Computed values

DFT-LDA run on Cu2CdSiS4 in I-42m, (1 0 0)-oriented surface, 5.4 Å film finished: surface energy σ = 1.0 J/m²
DFT-LDA run on TaRu3Ge2 in P4/mmm, (1 0 1)-oriented surface, 11.4 Å film (remark: doubtful: it includes the strain energy of another functional's geometry) finished: surface energy σ = 2.3 J/m²
DFT-LDA run on B11 TiAg in P4/nmm, (101) surface, 5.4 Å film finished: surface energy σ = 2.1 J/m²
PET-OMat-S (machine-learned potential) run on Ag2S3 in Fdd2, (0 1 0)-oriented surface, 12.3 Å film finished: surface energy σ = 0.1 J/m²
HSEsol run on Ru3Rh in Imm2, (1 0 0)-oriented surface, 6.7 Å film (remark: doubtful: it includes the strain energy of another functional's geometry) finished: surface energy σ = 3.7 J/m²
MACE-MPA-0 (machine-learned potential) run on BaIn2Ga2 in I4/mmm, (1 0 0)-oriented surface, 4.7 Å film finished: surface energy σ = 0.5 J/m²
DFT (PBEsol) run on Ag4Al5 in P-1, (1 0 0)-oriented surface, 8.1 Å film finished: surface energy σ = 1.1 J/m²
hybrid DFT (HSE06) run on ordered AlP0.5Sb0.5 in Pmc21, (1 1 0)-oriented surface, 10.6 Å film finished: surface energy σ = 0.6 J/m²
DFT (r2SCAN) run on Ir3PtGa4 in P4/mmm, (1 1 0)-oriented surface, 10.3 Å film finished: surface energy σ = 1.5 J/m²
DFT (r2SCAN) run on YFe2Ge2 in I4/mmm, (100) surface, 7.9 Å film (remark: doubtful: it includes the strain energy of another functional's geometry) finished: surface energy σ = 1.5 J/m²
MACE-MPA-0 (machine-learned potential) run on LaZr2Ga2 in I4/mmm, (1 0 0)-oriented surface, 8.5 Å film finished: surface energy σ = 1.2 J/m²
DFT-LDA run on TaCo2B4 in Immm, (0 0 1)-oriented surface, 6.2 Å film (remark: doubtful: it includes the strain energy of another functional's geometry) finished: surface energy σ = 3.1 J/m²
PET-OMat-S (machine-learned potential) run on Na2PdH6 in Fm-3m, (111) surface, 12.5 Å film finished: surface energy σ = 0.1 J/m²
DFT (PBEsol) run on ZrBr2 in R-3, (10-11)-oriented surface, 14.5 Å film finished: surface energy σ = 0.0 J/m²
DFT (PBEsol) run on IrSb2 in P21/c, (0 1 0)-oriented surface, 13.1 Å film finished: surface energy σ = 1.3 J/m²
MACE-MPA-0 (machine-learned potential) run on LaRhIn2 in Cmcm, (0 0 1)-oriented surface, 11.9 Å film finished: surface energy σ = 1.0 J/m²